Q: What does RPBE give for SiO2 (P41212) (α-cristobalite structure, in shear on (011) along [100], other stresses relaxed)?
A: The true shear stress at a shear strain of 42% is 13.8 GPa.

Q: What does PBEsol give for GaSb (F-43m) (under a constant hydrostatic pressure of 4 GPa, in shear on (111) along [11-2], other stresses relaxed, stress and strain counted from the hydrostatic state)?
A: The true shear stress at a shear strain of 1.4% is 0.36 GPa, the true shear stress at a shear strain of 3.5% is 0.87 GPa, the true shear stress at a shear strain of 7% is 1.61 GPa, the true shear stress at a shear strain of 10.5% is 2.19 GPa, the true shear stress at a shear strain of 14% is 2.56 GPa and the true shear stress at a shear strain of 17.5% is 2.73 GPa.

Q: What does PBEsol give for an ordered alloy with Te substituting for 1 of 16 Si atoms in elemental silicon (Fd-3m, #227) (R3m Si15Te cell, zero net charge, (111)[11-2] shear deformation with all other strains free to relax) (remark: the structure may change to another form before the highest stress; the cell distorts with no load, and only one orientation of that was followed; a metastable form, as the cell has a lower one with no load)?
A: The true shear stress at a shear strain of 31.9% is 4.85 GPa, the true shear stress at a shear strain of 35.4% is 4.91 GPa, the true shear stress at a shear strain of 37.4% is 4.93 GPa, the true shear stress at a shear strain of 38.9% is 4.91 GPa, the true shear stress at a shear strain of 40.7% is 4.75 GPa and the true shear stress at a shear strain of 42.4% is 4.58 GPa.

Task: estimate the PBEsol result for boron monophosphide (F-43m, #216) (fully relaxed (111)[11-2] shear deformation).
Answer: true shear stress at a shear strain of 21% 20.1 GPa, true shear stress at a shear strain of 24.5% 21.5 GPa, true shear stress at a shear strain of 28% 22.4 GPa, true shear stress at a shear strain of 31.5% 23.3 GPa, true shear stress at a shear strain of 35% 23.8 GPa and true shear stress at a shear strain of 38.5% 24.8 GPa

Q: What does r²SCAN give for CoAl (Pm-3m) (in shear on (110) along [001], other stresses relaxed) (remark: run without spin, though a magnetic state lies lower at the highest stress)?
A: The true shear stress at a shear strain of 1.4% is 2.31 GPa, the true shear stress at a shear strain of 3.5% is 5.72 GPa, the true shear stress at a shear strain of 7% is 11.1 GPa, the true shear stress at a shear strain of 10.5% is 15.8 GPa, the true shear stress at a shear strain of 14% is 19.7 GPa and the true shear stress at a shear strain of 17.5% is 22.6 GPa.

Task: estimate the RPBE result for an ordered alloy with Bi on 1 of 8 As sites in GaAs (F-43m) (neutral Ga8As7Bi cell of symmetry F-43m, in shear on (111) along [11-2], other stresses relaxed).
Answer: true shear stress at a shear strain of 1.4% 0.40 GPa, true shear stress at a shear strain of 3.5% 0.97 GPa, true shear stress at a shear strain of 7% 1.84 GPa, true shear stress at a shear strain of 10.5% 2.57 GPa, true shear stress at a shear strain of 14% 3.16 GPa and true shear stress at a shear strain of 17.5% 3.62 GPa

Q: What does RPBE give for cobalt metal (P6_3/mmc, #194) (relaxed (0001)[1-100] shear, constant hydrostatic P = 8 GPa, stress and strain measured from the pressurized state)?
A: The true shear stress at a shear strain of 9.5% is 6.41 GPa and the true shear stress at a shear strain of 10.5% is 5.99 GPa.

Task: estimate the r²SCAN result for niobium metal (Im-3m, #229) (fully relaxed (112)[11-1] shear deformation).
Answer: true shear stress at a shear strain of 1.4% 0.39 GPa and true shear stress at a shear strain of 3.5% 1.11 GPa

Q: What does RPBE give for platinum cobaltate (R-3m, #166) (delafossite structure, in shear on (0001) along [0-110], other stresses relaxed)?
A: The true shear stress at a shear strain of 21% is 17.4 GPa, the true shear stress at a shear strain of 24.5% is 20.7 GPa, the true shear stress at a shear strain of 28% is 23.8 GPa, the true shear stress at a shear strain of 31.5% is 26.6 GPa, the true shear stress at a shear strain of 33.2% is 27.4 GPa and the true shear stress at a shear strain of 35% is 27.8 GPa.

Task: estimate the r²SCAN result for elemental tin (I4_1/amd, #141) (β-tin type, [100] shear on (010), remaining stresses relaxed to zero).
Answer: true shear stress at a shear strain of 15.8% 3.20 GPa, true shear stress at a shear strain of 16.2% 3.17 GPa, true shear stress at a shear strain of 16.6% 2.95 GPa and true shear stress at a shear strain of 17.5% 2.94 GPa

Task: estimate the RPBE result for BeSe (F-43m) (in shear on (111) along [11-2], other stresses relaxed).
Answer: true shear stress at a shear strain of 42% 8.81 GPa, true shear stress at a shear strain of 43% 8.82 GPa, true shear stress at a shear strain of 43.8% 8.83 GPa and true shear stress at a shear strain of 44.6% 8.66 GPa

Q: What does r²SCAN give for Rh2Si (Pnma, #62) (Co2Si-type phase, lattice parameters b < a < c, shear deformation in the (010)[100] system with relaxation of the other stresses)?
A: The true shear stress at a shear strain of 1.4% is 1.91 GPa, the true shear stress at a shear strain of 3.5% is 4.70 GPa, the true shear stress at a shear strain of 7% is 8.90 GPa, the true shear stress at a shear strain of 10.5% is 12.2 GPa, the true shear stress at a shear strain of 12.2% is 13.2 GPa and the true shear stress at a shear strain of 14% is 13.7 GPa.